We ran PET-OMAD-S (machine-learned potential) on monoclinic ordered In<sub>0.25</sub>Ga<sub>0.75</sub>As<sub>0.5</sub>Sb<sub>0.25</sub>P<sub>0.25</sub> (#6) (superlattice with 1/1 periodicity) and found that its E<sub>form</sub> is -0.20 eV/atom.
When orthorhombic ordered Ta<sub>0.5</sub>Nb<sub>0.5</sub>P (#44) is calculated with PET-OMat-S (machine-learned potential), the E<sub>form</sub> is -0.96 eV/atom.
When MoWO6 (P4mm) (1 + 1 superlattice) is calculated with r2SCAN, the E<sub>form</sub> is -2.17 eV/atom.
We ran LAK on monoclinic AuAgInSn (#10) (superlattice with 2/2 periodicity) (remark: doubtful: it includes the strain energy of another functional's geometry) and found that its E<sub>form</sub> is 0.07 eV/atom.
When a two-dimensional crystal of TaS<sub>2</sub> is calculated with LDA, the E<sub>form</sub> is -1.16 eV/atom.
We ran PBEsol on LiScSeS (P3m1) (2 + 2 superlattice) and found that its E<sub>form</sub> is -1.52 eV/atom.
When a two-dimensional crystal of SnSSe is calculated with r2SCAN+D3(BJ) (remark: doubtful: it includes the strain energy of another functional's geometry), the E<sub>form</sub> is -0.44 eV/atom.
Measurements on SrZrO3 (Pnma) find a formation enthalpy of -1767.3 kJ/mol (298 K). When cubic perovskite SrZrO<sub>3</sub> is calculated with MACE-MPA-0 (machine-learned potential), the E<sub>form</sub> is -3.35 eV/atom.
When TaWN2 (P-6m2) is calculated with LDA (remark: doubtful: it includes the strain energy of another functional's geometry), the E<sub>form</sub> is -1.01 eV/atom.
We ran SCAN on Sc2GaN3 (I4/mmm) (remark: doubtful: it includes the strain energy of another functional's geometry) and found that its E<sub>form</sub> is -1.48 eV/atom.
We ran PBEsol on trigonal AgAuNi<sub>2</sub>Pd<sub>2</sub>Sn<sub>2</sub> (#156) (superlattice with 1/1 periodicity) and found that its E<sub>form</sub> is -0.01 eV/atom.
We ran SevenNet-l3i5 (machine-learned potential) on Sc2TaNbRu4 (P4/nmm) (2 + 2 superlattice) and found that its E<sub>form</sub> is -0.58 eV/atom.